Calculated properties

compound & symmetry & case & method & remark & result \\
\hline
gaseous WO2 & - & - & r2SCAN-D4//PBE0-D3(BJ) & - & energy of the triplet relative to the singlet 12.0 kJ/mol \\
AlN(0001), with three F for every four top Al atoms & - & etch step *AlF + HF(g) → *AlF-F + H (on 1 N) (HF splitting its H-F bond), initial N–Al bond lengths of 1.91, 1.91, 1.91 and 1.91 Å for one N at the site, 1.00 nm² cell & r2SCAN+rVV10 & the polar slab has an unscreened field & length of the new Al-F bond in the product 1.67 Å \\
Ta2N & P-31m & Cl migration by the interstitial mechanism, at rest Cl takes a site of N and pushes that atom out, in the fastest direction, within the (001) plane & PBEsol + harmonic transition-state theory on rescaled r2SCAN geometries and vibrations & not checked against measurements; the lowest interstitial has a host atom off its site, which may take a high barrier to reach; the small cell strains the saddle, raising its energy; most of the impurity would be trapped at vacancies, so a measured diffusivity would be lower; reaching this path from the most stable site may cost more & log10 of the diffusivity in m²/s (100 °C) -16.7; log10 of the diffusivity in m²/s (400 °C) -12.3; log10 of the diffusivity in m²/s (800 °C) -10.3; activation energy of diffusion (Arrhenius slope at 400 °C) 0.73 eV; log10 of the diffusion prefactor D0 in m²/s (400 °C) -6.9 \\
CH$_{4}$_ads → CH$_{3}$_ads + H_ads on silicon-terminated Mo$_{3}$Si(110) & - & - & harmonic transition-state theory on optB88-vdW//rev-vdW-DF2 & the same calculation in rev-vdW-DF2 missed its lab check on barriers; the barrier may be too low, as DFT didn't follow the whole path & log10 of the forward rate constant in s⁻¹ (200 °C) -0.9; log10 of the forward rate constant in s⁻¹ (300 °C) 0.9; log10 of the forward rate constant in s⁻¹ (400 °C) 2.2; log10 of the backward rate constant in s⁻¹ (300 °C, per site at unit coverages) 5.3; log10 of the reaction probability per collision from the gas (300 °C) -10.0 \\
amorphous GaZnO_x (Ga/Zn = 5/1) & - & O atom (neighbours Ga at 1.79 Å (which has 3 O), Ga at 1.82 Å (4 O), Zn at 2.08 Å (5 O); 3.11 Å from the defect) at an O vacancy holding one H (charge 0; as H on metal; the missing O was bonded to 2 Ga and 1 Zn; nearest metals Ga at 1.8 Å, Ga at 2.0 Å, Zn at 2.4 Å, Ga at 3.1 Å and Ga at 3.1 Å) & LAK on r2SCAN geometries & not checked against measurements; a learned potential made the glass; this form is never the stable one in HSE06 & isotropic ¹⁷O hyperfine coupling -13.8 MHz; principal ¹⁷O hyperfine value (smallest in size) -1.4 MHz; principal ¹⁷O hyperfine value (middle in size) -1.9 MHz; principal ¹⁷O hyperfine value (largest in size) -38.1 MHz \\
(21$\bar{3}$1) TB in h.c.p. Os & - & - & RPBE & not checked against measurements & work of separation 5.19 J/m² \\
Ga$_{2}$O$_{3}$ in the amorphous phase & - & Ga atom (with a share of the trapped electrons; neighbours O at 1.86, 1.88 and 1.92 Å; nearest metal Ga at 2.41 Å; 4.73 Å from the defect) at interstitial H (charge -1; as a hydroxyl; nearest metals Ga at 2.4 Å, Ga at 2.5 Å, Ga at 2.5 Å, Ga at 2.6 Å and Ga at 2.9 Å) & LAK ΔSCF on r2SCAN geometries & not checked against measurements; a learned potential made the glass; metals trap two of the electrons, and in HSE06 such forms are almost never as stable as charge +1; without the cell's charged background, about 0.2 eV higher per unit of positive charge & core-level Ga 2p binding-energy shift (relative to its element's mean in the defect-free film) -0.36 eV \\
4H-SiC (P63mc) with N on 1.56% of the Si sites (7.6×10²⁰ cm⁻³) & - & periodic array of neutral dopants, site beside 4 C (quasi-cubic), at the undoped r2SCAN lattice, site symmetry m, no spin-orbit coupling & HSE06 on r2SCAN geometries & not checked against measurements; another form is close in energy, and other methods may prefer it & dopant scattering potential for electrons (rms matrix element times cell volume, between states 1.18 Å⁻¹ apart and 0.00 eV from the band edge) 41 eV Å³ \\
CH$_{3}$NH* → CH$_{2}$NH* + H* on Al/Rh-terminated RhAl(110) & - & - & r2SCAN+rVV10//rev-vdW-DF2 & the same calculation in rev-vdW-DF2 missed its lab check & activation barrier from the adsorbed reactant 0.75 eV \\
fluorinated wurtzite ZnO(10-10), with 11.9 F per nm² & - & reaction Zn* + 2 F* + CO(g) → Zn vacancy + ZnF2(CO)(g) at a top Zn atom (originally bonded to 4 F and 1 O), 1.34 nm² cell & r2SCAN+rVV10 & not checked against measurements; the surface is metastable, as it has a lower form & overall reaction energy per atom removed 2.49 eV \\
amorphous InGaZnO_x (In/Ga/Zn molar ratio 4/2/3) & - & O atom (bonded to 3 In and 1 Ga; to 3 In without the defect; 3.32 Å from the defect) at an O vacancy (charge +2; the missing O was bonded to 2 In, 1 Ga and 1 Zn; nearest metals Zn at 1.8 Å, Ga at 2.5 Å, In at 2.6 Å, In at 2.7 Å and Zn at 3.5 Å) & r²SCAN & such values missed their lab check; a learned potential made the glass; the structure isn't a minimum in HSE06 & quadrupole coupling C_Q of ¹⁷O 1.32 MHz; field-gradient asymmetry η 0.86 \\
rutile-type TiO$_{2}$ with 2 substitutional Al on the Ti sublattice and 1 vacancy on the O sublattice per 16-formula-unit cell & - & lowest arrangement found, (110) film at -1% biaxial strain, space group Fmm2, the ideal rutile cell's axes a ≤ b, single domain at 0 K and fixed strain & PBEsol & the same calculation in r2SCAN+rVV10 missed its lab check; the rutile cell can't hold a distortion that may lower it; functionals disagree on how polar it is; for one orientation of the dopants; the cell is polar, so this may be a frozen ferroelectric's response; undoped rutile TiO2 comes out much too soft & lowest principal static permittivity 48.5; middle principal static permittivity 80.6; highest principal static permittivity 365 \\
rearranged configuration of a-Si$_{3}$N$_{4}$ with surface NH$_{2}$ and NH after HCl adsorption at 3.4 molecules/nm² & - & 1.16 nm² supercell & r2SCAN+rVV10 & a rebuilt layer, which a real surface needn't reach; one patch of a glass that a learned potential made & mean Bader charge before the modification (surface N bonded to 1 H of the added atoms) -1.83 e; mean Bader charge after the modification (surface N bonded to 1 H of the added atoms) -1.58 e; mean length of the intact back bonds to Si before the modification (surface N bonded to 1 H of the added atoms) 1.743 Å; mean length of the intact back bonds to Si after the modification (surface N bonded to 1 H of the added atoms) 1.722 Å \\
thermal ALD of Ru on Ru(10-15) from Ru(C2H5)Cp(CO)2, then O3, then H2 & - & doses: 10 Pa for 2 s then 100 Pa for 10 s then 100 Pa for 10 s, with 5 s purges & a mean-field microkinetic model on rev-vdW-DF2 (worse than guessing on published processes) & this model missed its lab check; every site acts as a step edge in the model; the precursor already loosens a ligand as it lands; the model has no sink for the precursor's carbon, so any that stays limits growth; no growth of Ru; that may be false, as this functional puts deposition too far uphill & net Ru growth per cycle (100 °C) 0.00 atoms/nm² \\
extra Cu atom in organosilicate glass (SiCOH) with CH$_{2}$ as a quarter of its bridges & - & most stable site in each amorphous cell, cell-averaged & r²SCAN & not checked against measurements; the glass is a bond-switching model & transition level above valence band (+1/-1) 3.13 eV \\
scandium trialuminide & No. 221 & Mo solute, chemical potentials bounded by the elemental phases or spontaneous vacancy formation, competing compounds not considered & RPBE on r2SCAN geometries & the same calculation in r2SCAN missed its lab check & equilibrium activation energy of diffusion by Al vacancies, from its most stable site (Al-rich) 4.10 eV; equilibrium activation energy of diffusion by Al vacancies, from its most stable site (Sc-rich) 2.56 eV \\